Calculated properties

crystal; case; method; remark; result
an isolated pair of neutral Al and Sn atoms; lowest electronic state found, relative to the separate atoms; scalar-relativistic MP2; not checked against measurements; "interaction energy (1.2 Å apart) 46.02 eV; interaction energy (1.3 Å apart) 31.02 eV; interaction energy (1.4 Å apart) 21.07 eV; interaction energy (1.5 Å apart) 14.28 eV; interaction energy (1.6 Å apart) 9.541 eV; interaction energy (1.8 Å apart) 3.301 eV"
the gas-phase dissociation MoO2(OiPr) → MoO2 + OiPr; -; B2GP-PLYP-D3(BJ)//ωB97X-D3(BJ); not checked against measurements; bond dissociation energy at 0 K 4.71 eV
OH-terminated 4H-SiC(0001) (one OH per surface Si atom); etch step (*C)3Si(OH) + HBr(g) → (*C)2SiBr(OH) + *CH (HBr breaking the Si-C back bond), 0.98 nm² surface cell; r2SCAN+rVV10; on the hexagonally stacked one of this polytype's two terraces; "zero-point correction to the activation barrier (from the adsorbed state) 0.03 eV; zero-point correction to the transition-state energy (relative to the separated reactants) 0.07 eV; zero-point correction to the adsorption energy before reaction 0.04 eV; zero-point correction to the reaction energy (from the separated reactants to the product) 0.12 eV"
α-cristobalite SiO2(101) surface with 4.9 single silanol groups per nm²; band of the O-H stretch of hydrogen-bonded OH bonded to Si (one mode per cell) at the reacting site after the step O-H* + Hf(NEtMe)4 → O-Hf(NEtMe)3* + HNEtMe, cell area 1.6 nm²; rev-vdW-DF2; "not checked against measurements; the product may have lower forms"; infrared intensity (per cell, field normal to the surface) 730 km/mol